DFT results

compound & symmetry & method & result & measured \\
\hline
C20H16MnN6O10 & P-1 & r2SCAN+rVV10 & electron effective mass along a direction 3° from [001] 4.7 mₑ; electron effective mass along a direction 7° from [100] 8.8 mₑ; electron effective mass m* parallel to the reciprocal axis b* 33 mₑ & - \\
YBi2ScO6 & R3 & r²SCAN & formation enthalpy -2.5 eV/atom & - \\
Ba2RhZn2 & C2/m & r²SCAN & plasma frequency 2.59 eV; r.m.s. Fermi speed 3.31 ×10⁵ m/s; electrical resistivity times electron MFP 27.4 ×10⁻¹⁶ Ω m²; minimum plasma energy ħω_p 2.37 eV; largest principal value of ωp 2.91 eV; ρλ product along the best axis 22.6 ×10⁻¹⁶ Ω m² & - \\
Sr3TiGe2O9 & P-3m1 & r²SCAN & bulk modulus 193 GPa & - \\
ZrCoRhSi2 & I-4m2 & r²SCAN & electric field gradient Vzz at Zr -1.50 ×10²¹ V/m²; (Vxx − Vyy)/Vzz at the Zr site 0.07; Zr NQCC (absolute value) 6.38 MHz; maximum zirconium nuclear quadrupole resonance (NQR) frequency 1.91 MHz; electric field gradient Vzz at Co 0.49 ×10²¹ V/m²; (Vxx − Vyy)/Vzz at the Co site 0.72 & - \\
C7H13NO4 & Pc, no. 7 & r2SCAN+rVV10 & density of states effective mass for electrons 5.5 mₑ; electron effective density of states (Nc) at 300 K 3.3e+20 per cm³; energy offset of the second conduction band from the first 0.00 eV; mh 7.4 mₑ; density-of-states mass md* for holes 9.7 mₑ; effective density of states at the valence band edge at 300 K 7.6e+20 per cm³ & - \\
MnO8Rb2Zr3 & R3m, no. 160 & r2SCAN+U & me* 2.20 mₑ & - \\
Ge2La5Sn2 & Cmce, no. 64 & r²SCAN & average atomic basin volume of lanthanum from Bader analysis 25.8 Å³; average atomic basin volume of tin from Bader analysis 43.6 Å³; average atomic basin volume of germanium from Bader analysis 33.5 Å³ & - \\
Y3VPt12 & P4/mmm & r²SCAN & μ_V 1.35 μ_B & - \\
SnWO4 (tin(II) tungstate) & P21/c, no. 14 & r²SCAN & mh at 26° to the (100) plane normal 0.89 mₑ; mh* at 6° from [10−1] 2.6 mₑ; effective hole mass parallel to b 7.9 mₑ & - \\
Ca2RhCuSn4 & Amm2 & r²SCAN & average atomic basin volume of calcium from Bader analysis 14.5 Å³; average atomic basin volume of rhodium from Bader analysis 23.2 Å³; average atomic basin volume of copper from Bader analysis 17.9 Å³; average atomic basin volume of tin from Bader analysis 27.7 Å³ & - \\
K2PdF6 (potassium hexafluoropalladate(IV)) & P-3m1, no. 164 & r²SCAN & in-plane (ab) hole effective mass 11 mₑ; mh* along c 3.9 mₑ & - \\
C13H18O2 & P-1, no. 2 & r2SCAN+rVV10 & number of electrons in occupied 2p states per C atom 2.9; C 2p-band center vs. VBM (occupied states) -4.07 eV; number of electrons in occupied 1s states per H atom 0.7; H 1s-band center vs. VBM (occupied states) -4.48 eV; number of electrons in occupied 2p states per O atom 4.5; O 2p-band center vs. VBM (occupied states) -3.29 eV & - \\
Ga4LaNi6 & P-6m2, no. 187 & r²SCAN & number of electrons in occupied 5d states per La atom 2.4; normalized first moment of the occupied La 5d projected density of states about EF -2.80 eV; number of electrons in occupied 4f states per La atom 0.2; normalized first moment of the occupied La 4f projected density of states about EF -1.80 eV; number of electrons in occupied 3d states per Ni atom 8.9; normalized first moment of the occupied Ni 3d projected density of states about EF -1.87 eV & - \\
S4TaZr & C2/m, no. 12 & r2SCAN+rVV10 & C46 -17.9 GPa & - \\
La3Rh & Pnma, no. 62 & r²SCAN & shear modulus 14.1 GPa; modulus of elasticity 37.3 GPa; Poisson coefficient 0.32; mass per unit volume 6.81 g/cm³; incompressibility K 34.4 GPa; universal anisotropy factor AU 0.38 & - \\
Rb2NaFeOF5 & I4mm & r2SCAN+U & in-plane (ab) hole effective mass 22 mₑ; mh* along c 17 mₑ & - \\
B2Rh5SiZn2 & P4/mbm, no. 127 & r²SCAN & number of electrons in occupied 2p states per B atom 2.5; normalized first moment of the occupied B 2p projected density of states about EF -5.14 eV & - \\
M'-lutetium orthotantalate & - & HSE & computed Eg 5.8 eV & - \\
Sc2Ga3Sn3 & Pmmm & r²SCAN & abs. cross section per particle volume (small sphere in water, 400–700 nm) 11 μm²/μm³; abs. cross section per particle volume (small sphere in water, 700–1350 nm) 2.9 μm²/μm³ & - \\
Mn2Fe(CN)6 (manganous ferrocyanide) & P-31m, no. 162 & r²SCAN & K/G 2.31; longitudinal sound velocity 6.51 km/s; transverse sound velocity 3.41 km/s; average elastic wave velocity vm 3.82 km/s; Debye characteristic temperature 480 K; minimal lattice thermal conductivity (k_min) 1.3 W/mK & - \\
AgPuI4 & P2/m & r2SCAN+rVV10 & volume 38 Å³/atom & - \\
Bi4La2O9 & P-3c1, no. 165 & r²SCAN & electron eff. mass (ab plane) 1.2 mₑ; electron mass parallel to the c-axis 0.70 mₑ & - \\
Cs5H3I2 & C2/m & r2SCAN+rVV10 & me* 0.95 mₑ & - \\
AgClSe2 & P21/c, no. 14 & r2SCAN + spin-orbit coupling & spin splitting ΔEVB 0.00 meV; valence-band spin-splitting constant 0.00 eV Å; conduction-band spin splitting 0.00 meV; conduction-band spin-splitting coefficient α 0.00 eV Å & - \\
Fe3Al (triiron aluminide) & Pm-3n, no. 223 & r²SCAN & μ_Fe 2.64 μ_B; μ_Al -0.19 μ_B & Fe3Al (Fm-3m): ordered moment 1.46 μB (for Fe, Fe II site, average) \\
Zr5Ti5Ge6 & Amm2 & r²SCAN & bulk modulus 135 GPa & - \\
EuO2S2SrZn2 & P3m1, no. 156 & r²SCAN & density of states at the Fermi level 0.13 per eV per atom & - \\
CoScTi & P-62m, no. 189 & r²SCAN & formation enthalpy -0.2 eV/atom & - \\
Ni14GaAl & P4/mmm & r²SCAN & Fermi-level DOS projected onto Ni 3d orbitals (per eV per Ni atom) 1.12; Fermi-level DOS projected onto Ga 4s orbitals (per eV per Ga atom) 0.060; Fermi-level DOS projected onto Ga 4p orbitals (per eV per Ga atom) 0.19; Fermi-level DOS projected onto Al 3p orbitals (per eV per Al atom) 0.19 & - \\
La2YMnS5 & Cmc21 & r²SCAN & Fermi-level DOS projected onto La 5d orbitals (per eV per La atom) 0.45; Fermi-level DOS projected onto La 4f orbitals (per eV per La atom) 0.17; Fermi-level DOS projected onto Y 4d orbitals (per eV per Y atom) 0.49; Fermi-level DOS projected onto Mn 3d orbitals (per eV per Mn atom) 0.44; Fermi-level DOS projected onto S 3p orbitals (per eV per S atom) 0.031 & - \\
ilmenite-type silver metaantimonate & - & r²SCAN & formation enthalpy -1.1 eV/atom & - \\